Simulation summary

According to r²SCAN+rVV10 with HSE06 band edges, a film of trigonal Sb₂Te (0001) on monoclinic ZrSe₃ (001) (remark: this method failed a lab check: a barrier's change between two metals on one substrate) has a barrier height ΦBn of 0.258 eV and a barrier height ΦBp of 0.689 eV. At the r²SCAN+rVV10 with HSE06 band edges level, tetragonal BaTiO₃ (110) covered by orthorhombic perovskite YScO₃ (100), coincidence cell 2 shows a VBO (YScO₃ relative to BaTiO₃) of -0.239 eV and a CBO (YScO₃ relative to BaTiO₃) of 2.78 eV.